Calculated properties

rVV10 predicts that Ga$_2$AlB$_2$N$_5$ (space group Imm2, #44) (-1.2% (001) biaxial strain) has a maximum distance from Ga to its first-shell neighbors of 1.945 Å and a strain component in the direction normal to (001) of 0.862 %.

TPSS predicts that GaAlNSb (space group R3m, #160) (remark: doubtful) has an average DOS within approximately ±0.2 eV of the Fermi level of 0.246 states/eV per atom and a ⟨v$_F$⟩ of 8.928 10⁵ m/s.

DFT-LDA predicts that InAlAsSb (space group P3m1, #156) has an atomic volume of 27.9 Å3/atom.

DFT (PBE) predicts that Li$_2$TaNbO$_6$ (space group Pmm2, #25) (sheared by +2.4% between the [010] and [001] axes) has an elastic strain energy of 0.901 meV per atom and a shearing stress (τ) of 0.936 GPa.

DFT (PBE) predicts that In2PSb (space group P4/mmm) has a bulk modulus B$_0$ of 56 GPa.

DFT (PBE) gives Mg$_2$HfSiO$_6$ (space group R3, #146) an atomic volume of 10.2 Å3/atom.

MACE-MPA-0 (machine-learned potential) predicts that La$_3$YN (space group Pm$\bar{3}$m, #221) (at the lattice parameters of La$_3$InN) (remark: without LO-TO splitting) has a highest optical phonon frequency at Γ of 189 cm-1.

DFT (PBE) predicts that InBi (indium bismuthide) (space group P6$_3$/mmc, #194) has an enthalpy of formation of 0.08 eV atom⁻¹.

MACE-MPA-0 (machine-learned potential) gives InScGaAlO$_6$ (space group R3, #146) (remark: without LO-TO splitting) a highest optical phonon frequency at Γ of 646 cm-1.

DFT (PBEsol) gives GaAlN2 (space group Pm) (+2.4% biaxial strain in the (010) plane) a maximum distance from Ga to its first-shell neighbors of 1.993 Å and a strain component in the direction normal to (010) of -1.330 %.

GW (G0W0@PBEsol) gives Ca$_2$NH (calcium nitride hydride) (space group P$\bar{3}$m1, #164) (at the lattice parameters of Ca$_2$NF) a calculated bandgap of 2.57 eV.

SevenNet-l3i5 (machine-learned potential) gives rhombohedral titanium aluminum oxide (TiAlO₃) (space group #161) an atomic volume of 9.7 Å3/atom.